Simulation summary

Crystal & System & Theory & Remark & Result \\
\hline
amorphous SiO2 with 4.1 OH/nm² & reaction O-[C3H9Si]* + MoOF4 → O-MoOF3* + [C3H9Si]F at a full inhibitor layer of (dimethylamino)trimethylsilane (bound by SiMe3(NMe2) + H* → SiC3H9* + C2H7N; 2.8 per nm²), less one molecule per cell,, surface cell area 1.45 nm², p = 10 Pa & transition-state theory on r2SCAN+rVV10 & not checked against measurements; one patch of a glass that a learned potential made; the slab has a lower form; with estimated vibrations & log10 of the prefactor of the reaction from the adsorbed state in s⁻¹ (400 °C) 13.2; log10 of the rate constant of the reaction from the adsorbed state in s⁻¹ (400 °C) 1.2 \\
amorphous Al2O3 with 7.2 OH per nm² & reaction OH* + tBuCOOH → O2CtBu* + H2O (tBuCOOH = pivalic acid), 1.11 nm² cell, gas at 10 Pa & transition-state theory on r2SCAN+rVV10 & this method missed its lab check on sticking probabilities; includes a surface proton's move; one patch of a glass that a learned potential made; the slab has a lower form; with estimated vibrations & log10 of the prefactor of the reaction from the adsorbed state in s⁻¹ (250 °C) 12.8; log10 of the rate constant of the reaction from the adsorbed state in s⁻¹ (250 °C) 9.0 \\